Computed values

formula & system & theory & remark & result \\
\hline
amorphous SiO2 with 4.1 OH per nm² & reaction O-H* + MoO2Cl2 → O-MoO2Cl* + HCl at a full inhibitor layer of hexamethyldisilazane (bound by SiMe3(NHSiMe3) + H* → SiC3H9* + SiC3H11N; 2.8 per nm²), less one molecule per cell,, 1.45 nm² cell, gas at 10 Pa & transition-state theory on rev-vdW-DF2//r2SCAN+rVV10 & not checked against measurements; one patch of a glass that a learned potential made; the slab has a lower form; with estimated vibrations & log10 of the net rate per site in s⁻¹, ignoring competing reactions (250 °C) -3.3; log10 of the net rate per site in s⁻¹, ignoring competing reactions (400 °C) -2.6; log10 of the net rate per site in s⁻¹, ignoring competing reactions (550 °C) -2.2 \\
β-Si3N4(0001) surface terminated with 6.0 OH nm⁻² and 6.0 NH nm⁻² & reaction O-H* + hexyne → O-(hexyne·H)* (hexyne = 3-hexyne), 1.50 nm² cell, gas at 10 Pa & transition-state theory on r2SCAN+rVV10 & this method missed its lab check on sticking probabilities; the slab has a lower form & log10 of the net rate per site in s⁻¹, ignoring competing reactions (150 °C) -13.9; log10 of the net rate per site in s⁻¹, ignoring competing reactions (250 °C) -11.3; log10 of the net rate per site in s⁻¹, ignoring competing reactions (350 °C) -9.5; log10 of the net rate per site in s⁻¹, ignoring competing reactions (450 °C) -8.2 \\